DFT results

crystal; system; method; remark; strongest-binding-site segregation energy, relative to the most stable site in bulk Cu (negative if bound) [eV]
H-decorated Σ3(112)/[11̄0] STGB in fcc-Cu; 1.6 solute atoms per nm²; DFT-PBEsol; the same calculation in r2SCAN missed its lab check; -0.06